Calculated properties

harmonic transition-state theory on rev-vdW-DF2 gives AlH3Br* dissociation to AlH2Br* + H* at the (110) surface of tungsten (remark: this method missed its lab check on barriers) a log10 of the forward rate constant in s⁻¹ (200 °C) of 12.9, a log10 of the forward rate constant in s⁻¹ (300 °C) of 12.9, a log10 of the forward rate constant in s⁻¹ (400 °C) of 12.9 and a log10 of the backward rate constant in s⁻¹ (300 °C, per site at unit coverages) of 10.6.
harmonic transition-state theory on rev-vdW-DF2 gives HCOOH(a) → CHOH(a) + O(a) on the Ir(111) surface with a preadsorbed fluorine density of 11.6 atoms/nm² (A = 1.03 nm²) (remark: this method missed its lab check on clean surfaces' barriers) a log10 of the forward rate constant in s⁻¹ (200 °C) of -6.1, a log10 of the forward rate constant in s⁻¹ (300 °C) of -2.9, a log10 of the forward rate constant in s⁻¹ (400 °C) of -0.6 and a log10 of the backward rate constant in s⁻¹ (300 °C, per site at unit coverages) of 0.5.
harmonic transition-state theory on r2SCAN+rVV10//rev-vdW-DF2 gives the conversion of surface-bound Al(CH3)3F and MoF4 into surface-bound Al(CH3)2F and Mo(CH3)F4 on Mo(110) (remark: the same calculation in rev-vdW-DF2 missed its lab check on barriers) a log10 of the forward rate constant in s⁻¹ (200 °C, per site at unit coverages) of 1.9, a log10 of the forward rate constant in s⁻¹ (300 °C, per site at unit coverages) of 3.7 and a log10 of the forward rate constant in s⁻¹ (400 °C, per site at unit coverages) of 5.0.
harmonic transition-state theory on optB88-vdW//rev-vdW-DF2 gives loss of one H atom from adsorbed CHOH to the surface, forming HCO* and H*, on Si-terminated CoSi2(111) (remark: the same calculation in rev-vdW-DF2 missed its lab check on barriers) a log10 of the forward rate constant in s⁻¹ (200 °C) of 8.0, a log10 of the forward rate constant in s⁻¹ (300 °C) of 8.9, a log10 of the forward rate constant in s⁻¹ (400 °C) of 9.6 and a log10 of the backward rate constant in s⁻¹ (300 °C, per site at unit coverages) of 4.3.
harmonic transition-state theory on RPBE//rev-vdW-DF2 gives the elementary step CCHCHCCHC* → CCHCHC* + CHC* on Ru(0001) at an O precoverage of 9.8 nm⁻² (A = 1.02 nm²) (remark: the layer rearranges into a higher form than its reference, and a lower one may exist; the barrier may be too low, as DFT didn't follow the whole path) a log10 of the forward rate constant in s⁻¹ (200 °C) of -4.2, a log10 of the forward rate constant in s⁻¹ (300 °C) of -1.1, a log10 of the forward rate constant in s⁻¹ (400 °C) of 1.1 and a log10 of the backward rate constant in s⁻¹ (300 °C, per site at unit coverages) of 0.8.
harmonic transition-state theory on optB88-vdW//rev-vdW-DF2 gives H transfer from adsorbed Hacac to the Pt(111) surface to form adsorbed acetylacetonate (Hacac: acetylacetone (enol), acac: acetylacetonate) (remark: the same calculation in rev-vdW-DF2 missed its lab check on barriers) a log10 of the forward rate constant in s⁻¹ (200 °C) of 9.5, a log10 of the forward rate constant in s⁻¹ (300 °C) of 10.4, a log10 of the forward rate constant in s⁻¹ (400 °C) of 11.0, a log10 of the backward rate constant in s⁻¹ (300 °C, per site at unit coverages) of 11.7 and a log10 of the reaction probability per collision from the gas (300 °C) of 0.0.
harmonic transition-state theory on rev-vdW-DF2 predicts that scission of surface-bound CF3C(O)2CC(CF3)O into surface-bound CC(CF3)O and CF3C(O)O on Rh(211) (remark: this method missed its lab check on barriers) has a log10 of the forward rate constant in s⁻¹ (200 °C) of 10.3, a log10 of the forward rate constant in s⁻¹ (300 °C) of 10.8, a log10 of the forward rate constant in s⁻¹ (400 °C) of 11.2 and a log10 of the backward rate constant in s⁻¹ (300 °C, per site at unit coverages) of -6.8.
harmonic transition-state theory on r2SCAN+rVV10//rev-vdW-DF2 predicts that the surface reaction C2H2(ads) + O(ads) → CHC(ads) + OH(ads) on Cu(111) (remark: the same calculation in rev-vdW-DF2 missed its lab check on barriers) has a log10 of the forward rate constant in s⁻¹ (200 °C, per site at unit coverages) of 1.7, a log10 of the forward rate constant in s⁻¹ (300 °C, per site at unit coverages) of 3.8, a log10 of the forward rate constant in s⁻¹ (400 °C, per site at unit coverages) of 5.3 and a log10 of the backward rate constant in s⁻¹ (300 °C, per site at unit coverages) of 3.0.
harmonic transition-state theory on rev-vdW-DF2 predicts that CH3NH(ads) → CH2NH(ads) + H(ads) on Si-terminated RhSi(011) (MnP type, axes b < a < c) (remark: this method missed its lab check on barriers) has a log10 of the forward rate constant in s⁻¹ (200 °C) of 3.7, a log10 of the forward rate constant in s⁻¹ (300 °C) of 5.1, a log10 of the forward rate constant in s⁻¹ (400 °C) of 6.1 and a log10 of the backward rate constant in s⁻¹ (300 °C, per site at unit coverages) of 11.6.
harmonic transition-state theory on RPBE//rev-vdW-DF2 predicts that MoCl5* + H* → MoCl4* + HCl* on Si-terminated tetragonal MoSi2(112) (remark: only an estimate, as no saddle converged) has a log10 of the forward rate constant in s⁻¹ (200 °C, per site at unit coverages) of -4.8, a log10 of the forward rate constant in s⁻¹ (300 °C, per site at unit coverages) of -1.5, a log10 of the forward rate constant in s⁻¹ (400 °C, per site at unit coverages) of 0.8 and a log10 of the backward rate constant in s⁻¹ (300 °C, per site at unit coverages) of 5.0.
harmonic transition-state theory on rev-vdW-DF2 gives the reaction Ta(CH3O)* + H* → Ta* + CH3OH* on N-terminated ε-TaN(10-11) (remark: this method missed its lab check on barriers; only an estimate, as no saddle converged) a log10 of the forward rate constant in s⁻¹ (200 °C, per site at unit coverages) of -21.9, a log10 of the forward rate constant in s⁻¹ (300 °C, per site at unit coverages) of -16.0, a log10 of the forward rate constant in s⁻¹ (400 °C, per site at unit coverages) of -11.8 and a log10 of the backward rate constant in s⁻¹ (300 °C, per site at unit coverages) of 5.6.
harmonic transition-state theory on rev-vdW-DF2 predicts that SiCl2F* → SiCl2* + F* on C49 TiSi2(021) (Si-terminated, a < c < b setting) (remark: this method missed its lab check on barriers) has a log10 of the forward rate constant in s⁻¹ (200 °C) of 5.1, a log10 of the forward rate constant in s⁻¹ (300 °C) of 6.5, a log10 of the forward rate constant in s⁻¹ (400 °C) of 7.4 and a log10 of the backward rate constant in s⁻¹ (300 °C, per site at unit coverages) of 6.1.
harmonic transition-state theory on r2SCAN+rVV10//rev-vdW-DF2 predicts that loss of one H atom from adsorbed CH3CH2CH2 to the surface, forming CH3CH2CH* and H*, on Si-terminated TaSi2(10-12) (remark: the same calculation in rev-vdW-DF2 missed its lab check on barriers) has a log10 of the forward rate constant in s⁻¹ (200 °C) of 4.8, a log10 of the forward rate constant in s⁻¹ (300 °C) of 6.2, a log10 of the forward rate constant in s⁻¹ (400 °C) of 7.2 and a log10 of the backward rate constant in s⁻¹ (300 °C, per site at unit coverages) of 7.1.
harmonic transition-state theory on RPBE//rev-vdW-DF2 predicts that the dissociation of adsorbed SiH2OH into adsorbed SiHOH and adsorbed H on the Ru/Si-terminated (110) surface of CsCl-type RuSi has a log10 of the forward rate constant in s⁻¹ (200 °C) of 8.2, a log10 of the forward rate constant in s⁻¹ (300 °C) of 9.2, a log10 of the forward rate constant in s⁻¹ (400 °C) of 9.9 and a log10 of the backward rate constant in s⁻¹ (300 °C, per site at unit coverages) of 10.6.
harmonic transition-state theory on RPBE//rev-vdW-DF2 gives loss of one Br atom from adsorbed Al(CH3)Br to the surface, forming Al(CH3)* and Br*, on Al-terminated Al3Ta(110) (remark: the saddle has no imaginary mode on a rigid slab) a log10 of the forward rate constant in s⁻¹ (200 °C) of 9.3, a log10 of the forward rate constant in s⁻¹ (300 °C) of 9.9, a log10 of the forward rate constant in s⁻¹ (400 °C) of 10.3 and a log10 of the backward rate constant in s⁻¹ (300 °C, per site at unit coverages) of 12.0.
harmonic transition-state theory on optB88-vdW//rev-vdW-DF2 gives the reaction MoF* + H* → Mo* + HF* on Mo/N-terminated β-Mo2N(001) (remark: the same calculation in rev-vdW-DF2 missed its lab check on barriers; the saddle is only one stage's, and another may be higher; DFT didn't follow the whole path) a log10 of the forward rate constant in s⁻¹ (200 °C, per site at unit coverages) of -12.1, a log10 of the forward rate constant in s⁻¹ (300 °C, per site at unit coverages) of -7.6, a log10 of the forward rate constant in s⁻¹ (400 °C, per site at unit coverages) of -4.5 and a log10 of the backward rate constant in s⁻¹ (300 °C, per site at unit coverages) of 11.2.
harmonic transition-state theory on rev-vdW-DF2 gives the reaction Si2Cl6* → SiCl2SiCl3* + Cl* on Si-terminated NbSi2(10-12) (remark: this method missed its lab check on barriers) a log10 of the forward rate constant in s⁻¹ (200 °C) of 9.2, a log10 of the forward rate constant in s⁻¹ (300 °C) of 9.7, a log10 of the forward rate constant in s⁻¹ (400 °C) of 10.1, a log10 of the backward rate constant in s⁻¹ (300 °C, per site at unit coverages) of -2.1 and a log10 of the reaction probability per collision from the gas (300 °C) of -3.2.
harmonic transition-state theory on RPBE//rev-vdW-DF2 predicts that the reaction Si(CH3)(N(C(CH3)(NCH(CH3)2))(CH(CH3)2))* → iPr-amd* + SiCH3* on Co(0001) (iPr-amd: N,N'-diisopropylacetamidinate) has a log10 of the forward rate constant in s⁻¹ (200 °C) of 8.1, a log10 of the forward rate constant in s⁻¹ (300 °C) of 8.9, a log10 of the forward rate constant in s⁻¹ (400 °C) of 9.4 and a log10 of the backward rate constant in s⁻¹ (300 °C, per site at unit coverages) of 5.4.
harmonic transition-state theory on RPBE//rev-vdW-DF2 gives the reaction Si3H8* + Cl* → SiH3SiH2SiH2* + HCl* on Ni/Si-terminated NiSi(010) (axes b < a < c) (remark: an adsorbate has partly split) a log10 of the forward rate constant in s⁻¹ (200 °C, per site at unit coverages) of -1.8, a log10 of the forward rate constant in s⁻¹ (300 °C, per site at unit coverages) of 0.6 and a log10 of the forward rate constant in s⁻¹ (400 °C, per site at unit coverages) of 2.4.
harmonic transition-state theory on rev-vdW-DF2 gives the reaction Ir(CH3CH(CH2)CH3)F5* → IrF5* + CH3CH(CH2)CH3* on Al/Ir-terminated IrAl(110) (remark: this method missed its lab check on barriers; a bond is so stretched that an adsorbate may be little more than its pieces; the barrier may be far too high, as the path may not begin at the reactant's lowest pose; only an estimate, as no saddle converged) a log10 of the forward rate constant in s⁻¹ (200 °C) of 7.0, a log10 of the forward rate constant in s⁻¹ (300 °C) of 7.9 and a log10 of the forward rate constant in s⁻¹ (400 °C) of 8.6.
harmonic transition-state theory on rev-vdW-DF2 predicts that the reaction PF2* → PF* + F* on Ni-terminated δ-Ni2Si(100) (axes b < a < c) (remark: this method missed its lab check on barriers) has a log10 of the forward rate constant in s⁻¹ (200 °C) of 3.1, a log10 of the forward rate constant in s⁻¹ (300 °C) of 4.8, a log10 of the forward rate constant in s⁻¹ (400 °C) of 6.0 and a log10 of the backward rate constant in s⁻¹ (300 °C, per site at unit coverages) of 2.7.
harmonic transition-state theory on RPBE//rev-vdW-DF2 predicts that the reaction Cu(acac)2* → Cu(acac)* + acac* on Al-terminated θ-CuAl2(001) precovered with 1.1 acac per nm² (1.83 nm² cell, acac: acetylacetonate) (remark: it may split as it lands; the barrier may be far too high, as the path may not begin at the reactant's lowest pose; the surface itself rearranges; may be too fast, as any rise to the separated fragments isn't counted) has a log10 of the forward rate constant in s⁻¹ (200 °C) of 3.1, a log10 of the forward rate constant in s⁻¹ (300 °C) of 4.8 and a log10 of the forward rate constant in s⁻¹ (400 °C) of 6.1.